Calculated properties

Crystal	Symmetry	System	measured	Theory	Calculated band gap [eV]
Cs2Ag2ThS4	No. 12	-	-	mTASK	2.87
AlN	F-43m	-0.5% uniaxial strain along [111]	unstrained AlN (zinc blende, F-43m): band gap = 5.34 eV (indirect)	HSE06	4.61
SrMgTe2	No. 166	-	-	r²SCAN0	3.38
Zr3C2	C2/m	on the lattice of Ti3C2	-	HSE06	0.00